1. fluorite-type MgF2 (Fm-3m): PBEsol a 4.924 Å, density 3.467 g/cc, average nearest-neighbor distance ⟨dNN⟩ 2.132 Å, smallest first-neighbour distance of magnesium 2.132 Å, longest center-to-vertex distance in the Mg coordination polyhedron 2.132 Å [measured: MgF2 (sellaite, P42/mnm): density 3.15 g/cm³ (298 K)]
2. zirconium disulphide (P2₁/c, no. 14): r2SCAN theoretical smallest direct gap 1.261 eV